Simulation summary

Formula; System; Functional; Remark; Gallium 2p3/2 core-electron binding energy shift (ΔCEBE) from the same level in the substrate [eV]
bare β-Ga2O3 (010) surface; "surface Ga atom (bonded to 3 O, and to N of the adsorbate; level with the adsorbate-free surface's top heavy atom; Ga-O 1.78 to 1.88 Å, Ga-adsorbate N 2.05 Å) beside reacted SiMe2(NMe2)2 (split into C4H12NSi (on Ga and O) and C2H6N (on Ga)), coverage 0.73 per nm²"; PBEsol ΔSCF on r²SCAN+rVV10 geometries; "its lab check passed, but had no case like this; the surface is metastable, as it has a lower form; other products may be lower"; -0.14